First-principles data

## Sb atom on the Ge dangling-bond site, back-bonded to two Ge and one O, near the HfO2/Ge(001) interface, 0.3 Å from the bottom HfO2/Ge(001) interface (interface 2), on the Ge side
r2SCAN results
remark: one site in one model; not checked against measurements
passivation reaction energy (negative if exothermic) exchanging atoms with rhombohedral Sb and Ge (Fermi level at mid-gap of Ge): -0.37 eV